Simulation summary

We ran LAK on r2SCAN geometries on an In atom (bonded to 5 O; 3.59 Å from the defect) at an O vacancy holding one H (charge +1; as H on metal; the missing O was bonded to 1 In, 1 Ga and 1 Zn; nearest metals Ga at 1.8 Å, Zn at 1.9 Å, In at 2.2 Å, In at 3.5 Å and Ga at 3.5 Å) in amorphous mixed oxide of indium, gallium and zinc in the atomic proportions 2:1:2 (remark: such values missed their lab check, which had only other elements; a learned potential made the glass) and found that its ¹¹⁵In C_Q is -159 MHz.

When an In atom (bonded to 5 O; 3.91 Å from the defect) at an O vacancy holding one H (charge -1; as H on metal; the missing O was bonded to 1 In, 1 Ga and 1 Zn; nearest metals Zn at 1.5 Å, Ga at 2.0 Å, In at 2.8 Å, In at 3.2 Å and Ga at 3.3 Å) in amorphous InGaZnO₄ generated with a cooling rate of 270 K/ps is calculated with HSE06 on r2SCAN geometries (remark: such values missed their lab check, which had only other elements; a learned potential made the glass; it may ionize in a larger cell; metals trap two of the electrons, and in HSE06 such forms are almost never as stable as charge +1), the ¹¹⁵In C_Q is -264 MHz.